formula  space group  system  method  remark  result
Mo$_{2}$CrTaN$_{4}$  P$\bar{3}$m1  same cell size and shape as Mo$_{2}$CrRuN$_{4}$  MACE-MPA-0 (machine-learned potential)  -  elastic tensor component C$_{44}$ 198.3 GPa; ν$_{VRH}$ 0.323; longitudinal sound velocity v$_{l}$ (polycrystalline) 8.571 km s⁻¹; shear sound speed (polycrystalline) 4.380 km s⁻¹; elastic-constant Debye temperature T$_{D}$ 688.8 K
ordered Rb$_{1.5}$Cs$_{0.5}$AgBi  Pm  -  PBEsol  -  softest optical mode frequency at q = 0 (negative if unstable) 23.41 cm-1
MgLa$_{2}$Te$_{4}$  R$\bar{3}$m  -  PET-MAD-S 1.6+D3(BJ) (machine-learned potential)  -  elastic tensor component C$_{44}$ 18.62 GPa; ν$_{VRH}$ 0.272
Fe$_{4}$IrCoGe$_{2}$  P$\bar{4}$m2  -  r²SCAN  -  volume per atom 12.2 Å^3/atom
Ga$_{2}$Se$_{2}$Te  I4$_{1}$md  ε$_{biax}$ = +1% in the (100) plane  HSE06  -  theoretical band gap 2.58 eV
Se$_{2}$I  C2/m  -  PBEsol+D3(BJ)  doubtful: it includes the strain energy of another functional's geometry  E$_{form}$ -0.15 eV/atom
PtAl4Ge  P4/mmm  -  PET-OMat-S (machine-learned potential)  -  G$_{H}$ 26.66 GPa; VRH Young's modulus 72.50 GPa; elastic tensor component C$_{11}$ 134.4 GPa; elastic tensor component C$_{12}$ 73.72 GPa; elastic tensor component C$_{13}$ 74.96 GPa; elastic tensor component C$_{33}$ 86.50 GPa
C$_{2}$H$_{5}$N$_{3}$O$_{3}$  Cc  -  r²SCAN+D3(BJ)  -  electron effective mass m* 2.24 mₑ
In$_{7}$As$_{5}$Sb$_{2}$  R3m  -  GFN1-xTB (tight binding)  -  volume per atom 29.9 Å^3/atom
PtNi$_{3}$  I4/mmm  spins antiparallel between neighbouring (100) planes  LDA  doubtful: it includes the strain energy of another functional's geometry  energy with respect to the ferromagnetically initialized state 26.63 meV per Ni atom
SrMgYTaO$_{6}$  F$\bar{4}$3m  -  SevenNet-l3i5 (machine-learned potential)  -  softest optical mode frequency at q = 0 (negative if unstable) -276.4 cm-1
mercuric telluride (HgTe)  F$\bar{4}$3m  -3% equibiaxial strain in (110), other strain components zero  r²SCAN  -  E$_{strain}$ 19.52 meV per atom; average in-plane stress (tensile positive) -3.122 GPa
ordered Al$_{0.5}$Ga$_{0.5}$N  P3m1  under uniaxial strain of -2.4% in the [0001] direction  HSE06@PBE  -  theoretical lowest direct band-gap energy E$_{dir}$ 4.307 eV
pyrite platinum pernitride  -  -  TASK  -  theoretical lowest direct band-gap energy E$_{dir}$ 2.085 eV
LaLuSc$_{2}$Se$_{6}$  P3m1  under uniaxial strain of -1.5% in the [1$\bar{1}$00] direction  PBEsol  -  a 4.371 Å; lattice parameter c 14.67 Å; theoretical density 5.901 g/cc; average nearest-neighbour interatomic distance 2.748 Å; minimum distance from La to its nearest neighbors 2.850 Å; first-shell La bond distance (max.) 3.358 Å
Ti$_{2}$Si$_{2}$WC$_{5}$  P3m1  -  PET-OMat-S (machine-learned potential)  -  volume per atom 12.1 Å^3/atom
InGa$_{4}$AlP$_{6}$  Pmm2  -  GFN1-xTB (tight binding)  -  volume per atom 22.7 Å^3/atom
Cd4MgSTe4  Cm  -  r²SCAN  -  theoretical density 5.174 g/cc; average nearest-neighbour interatomic distance 2.699 Å; a 15.00 Å; length of lattice vector b 4.537 Å; lattice parameter c 11.05 Å; ∠(a, c) of the conventional cell 119.8 degrees
KCdCrBr$_{6}$  P312  ε$_{biax}$ = +1% in the (0001) plane  HLE17  -  largest local magnetic moment (spin contribution) 3.363 Bohr magnetons
ScHfAu4Si2  Amm2  -1.6% biaxial strain in the (001) plane  HSE12s+SOC  -  theoretical band gap 0.00 eV
TiNiSi2  Pmn21  -  PBEsol  -  mean density of states in a window of roughly ±0.2 eV centred on E$_{F}$ 0.379 states/eV per atom
Ni$_{5}$CdAs  P4/mmm  -  PET-OMat-S (machine-learned potential)  without LO-TO splitting  highest optical phonon frequency at Γ 285 cm-1
In3Te4  R-3m  +0.8% uniaxial strain along [1-100]  HSE06+D3(BJ)  -  theoretical band gap 0.00 eV
TiSi$_{3}$NbC$_{5}$  P3m1  under uniaxial strain of +1% in the [0001] direction  PBEsol  -  mean density of states in a window of roughly ±0.2 eV centred on E$_{F}$ 0.314 states/eV per atom; E$_{strain}$ 1.066 meV per atom; tension-positive uniaxial stress 3.246 GPa
Mg$_{6}$MnAs$_{2}$  P$\bar{6}$2m  under uniaxial strain of +0.75% in the [0001] direction  HSE06  -  theoretical band gap 0.00 eV
beta-acetonitrile (C2H3N)  Cmc21  at 2 GPa  HSE06+D3  -  theoretical lowest direct band-gap energy E$_{dir}$ 8.073 eV; direction-averaged hole mass m$_{h}$ (harmonic mean) 1.546 mₑ
Sc$_{4}$FeCo  P4/mmm  -  PBEsol  -  net spin moment 0.10 μB/atom
Ir2AgCu3Al2  R3m  on the lattice of Ni2AgCu3Al2  r²SCAN  -  mean density of states in a window of roughly ±0.2 eV centred on E$_{F}$ 0.380 states/eV per atom
ZrNb$_{4}$Co  P4/mmm  -  r²SCAN+rVV10  -  volume per atom 17.2 Å^3/atom
V$_{3}$MoC$_{4}$  P4/mmm  -  MACE-MPA-0 (machine-learned potential)  -  bulk modulus B$_{0}$ 329 GPa
Ti3NbCo4  R-3m  -  r²SCAN  doubtful  volume per atom 13.7 Å^3/atom
CrIr$_{5}$As  P4/mmm  -  WC  -  net spin moment 0.11 μB/atom